Calculated properties

| crystal | symmetry | theory | result |
|---|---|---|---|
| copper manganese bromide CuMnBr6 | C2/m, monoclinic | r2SCAN+U+rVV10 | site moments (Cu) -0.47 μB; site moments (Mn) 3.57 μB |
| Sr2NiRh4As3 | P-4m2 | r2SCAN meta-GGA | site moments (Ni) 0.73 μB |
| CrU2S6 | P21/c | r2SCAN meta-GGA | site moments (Cr) 2.56 μB; site moments (U) 1.69 μB |
| rubidium plutonium fluoride Rb3PuF6 | C2, monoclinic | r2SCAN meta-GGA | site moments (Pu) 4.36 μB |
| CaNp(PO4)2 | C2 | r2SCAN meta-GGA | site moments (Np) 2.66 μB |
| rubidium lithium molybdenum bromide RbLi2MoBr8 | P-1, triclinic | r2SCAN+U+rVV10 | site moments (Mo) 1.51 μB |
| CoIrPt14 | Amm2 | r2SCAN meta-GGA | site moments (Co) 2.39 μB; site moments (Ir) 0.69 μB |
| Ca2AlTiO6 | C2/m | r2SCAN meta-GGA | site moments (Ti) -0.04 μB |
| tantalum iron arsenide Ta4FeAs | P4/mcc, tetragonal | r2SCAN meta-GGA | site moments (Fe) 0.16 μB |
| intermetallic VNi9Zn2 | P4/mmm, tetragonal | r2SCAN meta-GGA | site moments (V) -0.22 μB |
| Sr2MnScSe5 | Cmc21 | r2SCAN+rVV10 | site moments (Mn) 3.79 μB |
| sodium radium palladium oxide NaRa3PdO6 | R-3c, rhombohedral | r2SCAN meta-GGA | site moments (Pd) 0.26 μB; site moments (O) 0.11 μB |
| TiTa3Se6 | P6322 | r2SCAN meta-GGA | site moments (Ti) 0.90 μB |
| La2Mn2O7 | Fd-3m | r2SCAN+U | site moments (Mn) 2.80 μB |
| MnFeRh4Ga2 | P4/mmm | r2SCAN meta-GGA | site moments (Mn) 3.86 μB; site moments (Fe) 3.40 μB; site moments (Rh) 0.51 μB |
| intermetallic La6Co13Sn | I4/mcm, tetragonal | r2SCAN meta-GGA | site moments (Sn) -0.04 μB |